Simulation summary

W₂MoSi₆ (001) in C222, 6.6 Å film by DFT-PBE -> vacuum work function 4.3 eV